With DFT-r2SCAN, we obtain for VTl2F4 in No. 139 (-3% equibiaxial strain in (110)) a largest local spin magnetic moment μ_spin of 2.650 μB, an E(ε) − E(0) of 7.727 meV per atom and an average in-plane stress (tensile positive) of -2.354 GPa.
Calculations on Sr2AgO2I in No. 166 with DD-r2SCANH yield an onset of the high-absorption region (α ≥ 10/μm) of 4.928 eV, an optical reflectivity at a wavelength of 589 nm of 10.11 %, a 589 nm refractive index of 1.932, an extinction coefficient at 589 nm of 0.000, a 193 nm refractive index of 2.227 and an extinction coefficient at 193 nm of 0.906.